DFT results

Task: estimate the DFT (r2SCAN) result for tetragonal potassium platinum hydride (KPtH2) in P4/mmm, No. 123.
Answer: net magnetization 0.00 μ_B/atom

Q: What does DFT (r2SCAN) give for tetragonal ytterbium ruthenium arsenide (YbRu2As2) in I4/mmm, No. 139 (wavelength: 633, thickness: 10)?
A: The color coordinate b* is 0.00, the chroma √(a*² + b*²) is 3, the solar absorptance α_s (flat surface) is 50 %, the T_vis (daylight, 10 nm thick film) is 29 %, the energy width of the hyperbolic regime is 0.00 eV and the 633 nm reflectivity contrast between light polarizations is 5 points.

Task: estimate the linear response in PBEsol result for cubic titanium rhodium hydride (TiRh3H) in Pm-3m, No. 221.
Answer: total EPC strength 0.25

Task: estimate the anisotropic Eliashberg theory in PBEsol result for C14 Laves phase CaCd2.
Answer: superconducting critical temperature T_c (anisotropic Migdal–Eliashberg) 0.0 K

Q: What does DD-r2SCANH with spin-orbit coupling give for cubic barium lead sulfide (Ba3PbS4) in Pm-3m, No. 221?
A: The DD-r2SCANH minimum direct gap minus fundamental gap is 0.00 eV.

Q: What does rev-vdW-DF2 give for AlSbI in P-3m1?
A: The calculated electronic band gap is 0.82 eV.

Q: What does r2SCAN+D4 give for GeCl2 in P-3m1?
A: The ΔE_f is -0.85 eV per atom.

Q: What does DFT (r2SCAN) give for rhombohedral scandium gallium oxide (ScGa3O6) in R3, No. 146?
A: The high-frequency dielectric constant ε_∞ (r2SCAN) is 4.16.

Q: What does r2SCAN+rVV10 give for cubic I6K2Po in Fm-3m, No. 225?
A: The net magnetization is 0.00 μ_B/atom.

Q: What does DFT (r2SCAN) give for tetragonal intermetallic RhIrAl2 in P4/mmm, No. 123?
A: The net magnetization is 0.00 μ_B/atom.

Q: What does DFT (r2SCAN) give for hexagonal yttrium bismuth scandium oxide (Y2BiSc3O9) in P63cm, No. 185?
A: The calculated smallest direct band-gap energy E_g,dir is 2.78 eV.

Task: estimate the DFT (r2SCAN) result for rhombohedral intermetallic PdCuBe3Al in R3m, No. 160.
Answer: electrical resistivity at 300 K 16.2 micro-ohm cm

Task: estimate the r2SCAN+rVV10 result for tetragonal potassium gallium germanide (KGa2Ge2) in I4/mmm, No. 139.
Answer: net magnetization 0.00 μ_B/atom

Q: What does DFT (r2SCAN) give for TaBeAl3C4 in P-3m1?
A: The net magnetization is 0.00 μ_B/atom.

Task: estimate the DFT (r2SCAN) result for jadeite (AlNaO6Si2).
Answer: ρ_calc 3.34 g/cm³, ΔE vs. competing phases -6 meV per atom and atomization energy per atom 6.11 eV per atom
Experimentally, it has a density of 3.3 g/cm³ (jadeite, 298 K).

Task: estimate the r2SCAN+rVV10 result for monoclinic H4N2TeZn in P21, No. 4.
Answer: net magnetization 0.00 μ_B/atom

Task: estimate the DFT (r2SCAN) result for orthorhombic zirconium nickel oxide (Zr3NiO) in Cmcm, No. 63.
Answer: Drude plasma frequency calculated with r2SCAN 3.29 eV, r2SCAN square-wire resistivity ρ (w = 8 nm, T = 300 K) 61.6 micro-ohm cm, r2SCAN electron-phonon resistivity at 77 K in the Ziman approximation 11.19 micro-ohm cm, temperature coefficient of the phonon-limited resistivity at 300 K in r2SCAN 0.364 % per K, electron mean free time in the Drude model at 300 K 6.6 fs and maximum-to-minimum directional resistivity ratio from the r²SCAN functional 1.75

Task: estimate the anisotropic Eliashberg theory in PBEsol result for tetragonal intermetallic Tc2PdAl2 in I4/mmm, No. 139.
Answer: superconducting critical temperature T_c (anisotropic Migdal–Eliashberg) 0.0 K

Q: What does the Wannier-Mott model (on r2SCAN's masses and permittivity) give for tetragonal mercury indium aluminum telluride (HgInAlTe4) in I-4, No. 82?
A: The effective Bohr radius of the Mott-Wannier exciton is 53.5 Å and the E_b (Wannier-Mott) is 0.015 eV.

Task: estimate the r2SCAN+rVV10 result for orthorhombic potassium thallium carbide (KTlC4) in Immm, No. 71.
Answer: ΔE_f -0.03 eV per atom

Q: What does Pollmann-Büttner model on r2SCAN+rVV10, with the ions' screening give for RbNaTe in P-62m?
A: The direct excitonic binding energy corrected for screening by lattice polarization is 0.0783 eV and the direct-exciton radius r_exc including lattice polarization is 13.2 Å.

Task: estimate the DFT (r2SCAN) result for SrNiAsH2 in P63/mmc.
Answer: electrical resistivity at 300 K 17.1 micro-ohm cm

Q: What does PBEsol, from the optical spectrum give for Heusler LiPd2Ga in Fm-3m (wavelength: 633, thickness: 10)?
A: The plasma frequency of the conduction electrons is 6.81 eV.

Q: What does r2SCAN, of the electrons alone, at long wavelengths give for rhombohedral scandium tantalum nitride (ScTa3N6) in R-3, No. 148?
A: The refractive index n is 3.109 and the optical birefringence is 0.128.